How well do first-principles methods describe TmCo4B (P6/mmm)?

Lattice constant c. In the lab it is 6.862 Å (CeCo4B type, 298 K). Calculations give 6.816 Å with PBE.

Lattice constant a. In the lab it is 4.948 Å (CeCo4B type, 298 K). Calculations give 4.971 Å with PBE.